First-principles data

## ReV2 (P-3m1, No. 164)
r²SCAN results
phonon-induced electrical resistivity parallel to the basal plane at 300 K: 6.624 uOhm cm
phonon-limited resistivity along the c axis at 300 K: 5.534 uOhm cm
electron-phonon interaction constant lambda: 0.202
electronic MFP λe (T = 300 K): 14.74 nm

## CuNiLaSi (P63mc, No. 186), using the SrNiCuSi cell parameters
r²SCAN results
phonon-induced electrical resistivity parallel to the basal plane at 300 K: 38.07 uOhm cm
phonon-limited resistivity along the c axis at 300 K: 92.39 uOhm cm
electron-phonon interaction constant lambda: 0.836
electronic MFP λe (T = 300 K): 3.199 nm

## RuTiSc (P-62m, No. 189)
r²SCAN results
remark: doubtful
phonon-induced electrical resistivity parallel to the basal plane at 300 K: 279.1 uOhm cm
phonon-limited resistivity along the c axis at 300 K: 210.6 uOhm cm
electron-phonon interaction constant lambda: 1.277
electronic MFP λe (T = 300 K): 0.745 nm

## SnSc2N (R-3m, No. 166)
r²SCAN results
phonon-induced electrical resistivity parallel to the basal plane at 300 K: 13.18 uOhm cm
phonon-limited resistivity along the c axis at 300 K: 51.71 uOhm cm
electron-phonon interaction constant lambda: 0.226
electronic MFP λe (T = 300 K): 11.50 nm

## Al3Ir4W (P4/mmm, No. 123), using the WCu4Al3 cell parameters
r²SCAN results
phonon-induced electrical resistivity parallel to the basal plane at 300 K: 6.187 uOhm cm
phonon-limited resistivity along the c axis at 300 K: 6.567 uOhm cm
electron-phonon interaction constant lambda: 0.343
electronic MFP λe (T = 300 K): 30.38 nm

## Sn3RhIr2Mg3 (P-62m, No. 189), using the Mg3Ir2RhGa3 cell parameters
PBEsol results
phonon-induced electrical resistivity parallel to the basal plane at 300 K: 10.40 uOhm cm
phonon-limited resistivity along the c axis at 300 K: 23.34 uOhm cm
electron-phonon interaction constant lambda: 0.253
electronic MFP λe (T = 300 K): 14.82 nm

## ordered Mg0.5Zn0.5Ag (P4/mmm, No. 123)
r²SCAN results
phonon-induced electrical resistivity parallel to the basal plane at 300 K: 5.216 uOhm cm
phonon-limited resistivity along the c axis at 300 K: 5.472 uOhm cm
electron-phonon interaction constant lambda: 0.334
electronic MFP λe (T = 300 K): 17.99 nm

## Ta2W7 (P-3m1)
r²SCAN results
phonon-induced electrical resistivity parallel to the basal plane at 300 K: 4.858 uOhm cm
phonon-limited resistivity along the c axis at 300 K: 5.968 uOhm cm
electron-phonon interaction constant lambda: 0.170
electronic MFP λe (T = 300 K): 24.53 nm

## NiLuSiN (P4/nmm, No. 129)
r²SCAN results
phonon-induced electrical resistivity parallel to the basal plane at 300 K: 25.99 uOhm cm
phonon-limited resistivity along the c axis at 300 K: 27.84 uOhm cm
electron-phonon interaction constant lambda: 0.325
electronic MFP λe (T = 300 K): 7.830 nm

## Nb4W2C5Si (P3m1, No. 156)
r²SCAN results
phonon-induced electrical resistivity parallel to the basal plane at 300 K: 53.38 uOhm cm
phonon-limited resistivity along the c axis at 300 K: 3511 uOhm cm
electron-phonon interaction constant lambda: 1.254
electronic MFP λe (T = 300 K): 2.364 nm

## IrB (P4/nmm)
r²SCAN results
phonon-induced electrical resistivity parallel to the basal plane at 300 K: 11.92 uOhm cm
phonon-limited resistivity along the c axis at 300 K: 35.49 uOhm cm
electron-phonon interaction constant lambda: 0.364
electronic MFP λe (T = 300 K): 8.204 nm

## Al3PtLu2 (R-3m, No. 166), using the La2PtAl3 cell parameters
r²SCAN results
phonon-induced electrical resistivity parallel to the basal plane at 300 K: 42.20 uOhm cm
phonon-limited resistivity along the c axis at 300 K: 32.84 uOhm cm
electron-phonon interaction constant lambda: 0.733
electronic MFP λe (T = 300 K): 3.630 nm

## Zn3Rh2IrZr3 (P-62m, No. 189)
PBEsol results
remark: doubtful
phonon-induced electrical resistivity parallel to the basal plane at 300 K: 133.3 uOhm cm
phonon-limited resistivity along the c axis at 300 K: 128.8 uOhm cm
electron-phonon interaction constant lambda: 1.255
electronic MFP λe (T = 300 K): 1.280 nm

## SnZrTiC (P63mc, No. 186)
r²SCAN results
phonon-induced electrical resistivity parallel to the basal plane at 300 K: 13.12 uOhm cm
phonon-limited resistivity along the c axis at 300 K: 30.40 uOhm cm
electron-phonon interaction constant lambda: 0.313
electronic MFP λe (T = 300 K): 9.134 nm

## In2Ni4CaLa (P-6m2, No. 187)
r²SCAN results
phonon-induced electrical resistivity parallel to the basal plane at 300 K: 17.31 uOhm cm
phonon-limited resistivity along the c axis at 300 K: 44.23 uOhm cm
electron-phonon interaction constant lambda: 0.411
electronic MFP λe (T = 300 K): 5.678 nm

## WNbTa2C2 (P3m1, No. 156)
r²SCAN results
phonon-induced electrical resistivity parallel to the basal plane at 300 K: 18.76 uOhm cm
phonon-limited resistivity along the c axis at 300 K: 15.16 uOhm cm
electron-phonon interaction constant lambda: 0.366
electronic MFP λe (T = 300 K): 9.474 nm

## Y3NiZn2Al3 (P-62m)
r²SCAN results
phonon-induced electrical resistivity parallel to the basal plane at 300 K: 61.24 uOhm cm
phonon-limited resistivity along the c axis at 300 K: 35.89 uOhm cm
electron-phonon interaction constant lambda: 0.472
electronic MFP λe (T = 300 K): 4.477 nm

## WV5C3 (P3m1, No. 156)
r²SCAN results
phonon-induced electrical resistivity parallel to the basal plane at 300 K: 29.43 uOhm cm
phonon-limited resistivity along the c axis at 300 K: 20.69 uOhm cm
electron-phonon interaction constant lambda: 0.318
electronic MFP λe (T = 300 K): 6.840 nm

## TaZrC2 (R-3m, No. 166)
PBEsol results
phonon-induced electrical resistivity parallel to the basal plane at 300 K: 16.11 uOhm cm
phonon-limited resistivity along the c axis at 300 K: 14.20 uOhm cm
electron-phonon interaction constant lambda: 0.515
electronic MFP λe (T = 300 K): 7.005 nm

## Nb2Pd (I4/mcm)
r²SCAN results
remark: doubtful
phonon-induced electrical resistivity parallel to the basal plane at 300 K: 121.0 uOhm cm
phonon-limited resistivity along the c axis at 300 K: 79.78 uOhm cm
electron-phonon interaction constant lambda: 1.200
electronic MFP λe (T = 300 K): 1.320 nm

## AgZr4 (I4/mmm, No. 139)
r²SCAN results
phonon-induced electrical resistivity parallel to the basal plane at 300 K: 54.55 uOhm cm
phonon-limited resistivity along the c axis at 300 K: 70.83 uOhm cm
electron-phonon interaction constant lambda: 0.628
electronic MFP λe (T = 300 K): 3.526 nm

## LiRh2Ti (P4/mmm, No. 123), using the TiRh2Zn cell parameters
r²SCAN results
phonon-induced electrical resistivity parallel to the basal plane at 300 K: 7.482 uOhm cm
phonon-limited resistivity along the c axis at 300 K: 6.948 uOhm cm
electron-phonon interaction constant lambda: 0.194
electronic MFP λe (T = 300 K): 16.25 nm

## Ga2NAs (R3m), at 12 GPa
r²SCAN results
phonon-induced electrical resistivity parallel to the basal plane at 300 K: 35.81 uOhm cm
phonon-limited resistivity along the c axis at 300 K: 67.14 uOhm cm
electron-phonon interaction constant lambda: 0.238
electronic MFP λe (T = 300 K): 14.95 nm

## AlPdBaSi2 (I-4m2, No. 119), using the CaPdAlSi2 cell parameters
r²SCAN results
phonon-induced electrical resistivity parallel to the basal plane at 300 K: 12.75 uOhm cm
phonon-limited resistivity along the c axis at 300 K: 25.11 uOhm cm
electron-phonon interaction constant lambda: 0.247
electronic MFP λe (T = 300 K): 14.12 nm